Computed values

CuAsSe [Pnma] | r²SCAN | permittivity at 633 nm (ε1) 12 | permittivity at 633 nm (ε2) 11
NiZrBC [P4/nmm] | r²SCAN | permittivity at 633 nm (ε1) -1.8 | permittivity at 633 nm (ε2) 16